Calculated properties

Within DFT-r2SCAN, the (110) twin boundary of MnP-structure NiSi doped with H on an interstitial site (one solute atom per 0.68 nm²) (remark: not checked against measurements) is found to have a segregation energy at the most stable site, relative to an interstitial site in bulk NiSi (negative = favourable) of -0.06 eV.